DFT results

In3Ni2 (P-3m1) by PBEsol+DMFT => largest persistent d-electron local moment in the paramagnet 0.033 μB, largest unscreened (instantaneous) d-shell local moment 0.952 μB, QP mass enhancement 1.213
Ni3Pt2Pd2Mn (I4mm), superlattice, 1/1 stacking by PBEsol+DMFT => largest persistent d-electron local moment in the paramagnet 3.870 μB, largest unscreened (instantaneous) d-shell local moment 3.989 μB
MnCuNaTeSe (P3m1), superlattice, 2/2 stacking by PBEsol+DMFT => largest persistent d-electron local moment in the paramagnet 4.797 μB, largest unscreened (instantaneous) d-shell local moment 4.818 μB
Ni2FeV (P4/mmm) by PBEsol+DMFT => largest persistent d-electron local moment in the paramagnet 0.617 μB, largest unscreened (instantaneous) d-shell local moment 1.881 μB, QP mass enhancement 1.669
A15 Mo3Ge by PBEsol+DMFT => largest persistent d-electron local moment in the paramagnet 0.065 μB, largest unscreened (instantaneous) d-shell local moment 1.748 μB, QP mass enhancement 1.101
MoCs2I3Br3 (P3m1), superlattice, 1/1 stacking by PBEsol+DMFT => largest persistent d-electron local moment in the paramagnet 1.949 μB, largest unscreened (instantaneous) d-shell local moment 2.411 μB, QP mass enhancement 2.858
Ru by PBEsol+DMFT => largest persistent d-electron local moment in the paramagnet 0.090 μB, largest unscreened (instantaneous) d-shell local moment 1.584 μB, QP mass enhancement 1.183
VSi2 (I4/mmm) by PBEsol+DMFT => largest persistent d-electron local moment in the paramagnet 0.166 μB, largest unscreened (instantaneous) d-shell local moment 1.832 μB, QP mass enhancement 1.187
AuNi3 (C2/m) by PBEsol+DMFT => largest persistent d-electron local moment in the paramagnet 0.395 μB, largest unscreened (instantaneous) d-shell local moment 1.029 μB, QP mass enhancement 2.628
Ni4ZrMg (F-43m) by PBEsol+DMFT => largest persistent d-electron local moment in the paramagnet 0.075 μB, largest unscreened (instantaneous) d-shell local moment 1.002 μB, QP mass enhancement 1.353
NbHfSeSTe2 (P3m1), superlattice, 1/1 stacking by PBEsol+DMFT => largest persistent d-electron local moment in the paramagnet 0.315 μB, largest unscreened (instantaneous) d-shell local moment 1.760 μB, QP mass enhancement 1.178
NiPtCo4 (P6/mmm) by PBEsol+DMFT => largest persistent d-electron local moment in the paramagnet 1.060 μB, largest unscreened (instantaneous) d-shell local moment 1.700 μB, QP mass enhancement 2.618
Zn6PtNi (P4/mmm), superlattice, 1/1 stacking by PBEsol+DMFT => largest persistent d-electron local moment in the paramagnet 0.033 μB, largest unscreened (instantaneous) d-shell local moment 0.877 μB, QP mass enhancement 1.061
B2 GaCo (Pm-3m) by PBEsol+DMFT => largest persistent d-electron local moment in the paramagnet 0.204 μB, largest unscreened (instantaneous) d-shell local moment 1.368 μB, QP mass enhancement 1.494
Ni3CoMo (Cm) by PBEsol+DMFT => largest persistent d-electron local moment in the paramagnet 0.422 μB, largest unscreened (instantaneous) d-shell local moment 1.774 μB, QP mass enhancement 1.567
CoAlGe (P4/nmm) by PBEsol+DMFT => largest persistent d-electron local moment in the paramagnet 0.242 μB, largest unscreened (instantaneous) d-shell local moment 1.352 μB, QP mass enhancement 1.417
BaSrCuO3 (Pmmm), 1 + 1 superlattice by PBEsol+DMFT => largest persistent d-electron local moment in the paramagnet 0.293 μB, largest unscreened (instantaneous) d-shell local moment 0.903 μB, QP mass enhancement 1.646
VNbSe4 (R3m), superlattice, 1/1 stacking by PBEsol+DMFT => largest persistent d-electron local moment in the paramagnet 0.681 μB, largest unscreened (instantaneous) d-shell local moment 1.913 μB, QP mass enhancement 1.524
GaCoMn2 (F-43m) by PBEsol+DMFT => largest persistent d-electron local moment in the paramagnet 3.254 μB, largest unscreened (instantaneous) d-shell local moment 3.483 μB
PdTe2 (P-3m1) by PBEsol+DMFT => largest persistent d-electron local moment in the paramagnet 0.033 μB, largest unscreened (instantaneous) d-shell local moment 0.807 μB, QP mass enhancement 1.019
Zn2CrWN4 (P3m1), 1 + 1 superlattice by PBEsol+DMFT => largest persistent d-electron local moment in the paramagnet 0.201 μB, largest unscreened (instantaneous) d-shell local moment 1.888 μB, QP mass enhancement 1.365
CuNi5Sb2 (R-3m) by PBEsol+DMFT => largest persistent d-electron local moment in the paramagnet 0.134 μB, largest unscreened (instantaneous) d-shell local moment 0.980 μB, QP mass enhancement 1.388
TiCr2Te4 (C2/m) by PBEsol+DMFT => largest persistent d-electron local moment in the paramagnet 3.748 μB, largest unscreened (instantaneous) d-shell local moment 3.917 μB
Mo2CrTiC2N2 (P3m1), superlattice, 1/1 stacking by PBEsol+DMFT => largest persistent d-electron local moment in the paramagnet 0.195 μB, largest unscreened (instantaneous) d-shell local moment 1.875 μB, QP mass enhancement 1.187
Ga2Al2Co2Mn (P4/mmm), superlattice, 2/2 stacking by PBEsol+DMFT => largest persistent d-electron local moment in the paramagnet 1.555 μB, largest unscreened (instantaneous) d-shell local moment 2.358 μB, QP mass enhancement 2.635
Ni2MnTa (I4/mmm) by PBEsol+DMFT => largest persistent d-electron local moment in the paramagnet 2.052 μB, largest unscreened (instantaneous) d-shell local moment 2.670 μB
GaMgTi (P63/mmc) by PBEsol+DMFT => largest persistent d-electron local moment in the paramagnet 0.276 μB, largest unscreened (instantaneous) d-shell local moment 1.737 μB, QP mass enhancement 1.309
CoVSi2 (P4/nmm) by PBEsol+DMFT => largest persistent d-electron local moment in the paramagnet 0.266 μB, largest unscreened (instantaneous) d-shell local moment 1.847 μB, QP mass enhancement 1.306
BiIn2Ni2Co2Sb (Pm), superlattice, 1/1 stacking by PBEsol+DMFT => largest persistent d-electron local moment in the paramagnet 0.241 μB, largest unscreened (instantaneous) d-shell local moment 1.410 μB, QP mass enhancement 1.413
VTi5 (P-62m) by PBEsol+DMFT => largest persistent d-electron local moment in the paramagnet 0.546 μB, largest unscreened (instantaneous) d-shell local moment 2.075 μB, QP mass enhancement 1.293
TiHfO (P2/c), superlattice, 2/2 stacking by PBEsol+DMFT => largest persistent d-electron local moment in the paramagnet 0.057 μB, largest unscreened (instantaneous) d-shell local moment 1.549 μB, QP mass enhancement 1.145
Ti2As (I4/mmm) by PBEsol+DMFT => largest persistent d-electron local moment in the paramagnet 0.196 μB, largest unscreened (instantaneous) d-shell local moment 1.658 μB, QP mass enhancement 1.247